Cu3Sn in P63/mmc, Zn substituting for Sn, 1 in 6
functional: PET-OMAD-S (machine-learned potential)
substitution energy: -0.1 eV

Hf₂Zr₂CN₃ in R-3m, W_Zr, site fraction 1/8
functional: GGA-PBEsol
substitution energy: 3.7 eV

Mg2AgZn in Fm-3m, Cu substituting for Ag, 1 in 8
functional: r²SCAN
substitution energy: 0.3 eV

ScSi₂TaO₈ in I-4m2, Ge_Si (site 1 of 2), site fraction 1/6
functional: MACE-MPA-0+D3(BJ) (machine-learned potential)
substitution energy: 3.7 eV